- densified non-crystalline SiO2, one HF molecule, transition state at a single cell's bottleneck: centre to nearest atom of the empty glass 1.78 Å, ring composition 10 Si and 10 O, shortest guest–glass separation H···O 1.57 Å: r2SCAN+rVV10 (remark: the glass is a bond-switching model) highest harmonic frequency from the guest-only partial Hessian 3350 cm-1, 2nd highest guest harmonic frequency in the frozen-host approximation 950 cm-1, 3rd highest harmonic frequency from the guest-only partial Hessian 680 cm-1, 4th highest harmonic eigenfrequency of the guest with the glass immobilised 350 cm-1, 5th highest harmonic eigenfrequency of the guest with the glass immobilised 230 cm-1